With r2SCAN+rVV10, we obtain for the etch step (*Si)2(*SiF)GeF + HF(g) → (*Si)2GeF2 + *SiHF (HF breaking the Ge-Si dimer bond; Ge in place of the reacting Si atom) on Si(100)-(2×1):F with one F on each dimer atom (lateral cell area of 1.18 nm²) (remark: not checked against measurements) an adsorption energy before reaction (negative if bound) of -0.48 eV and a reaction energy (from the separated reactants to the product) of -0.81 eV.